Calculated properties

Al5SiAs4 (R3m) by r²SCAN → formation energy -0.40 eV atom⁻¹
BiSbC3H6Te2Cl2 (Pm) by rev-vdW-DF2 → ρ 4.22 g cm⁻³, energy above the convex hull of competing phases 35 meV atom⁻¹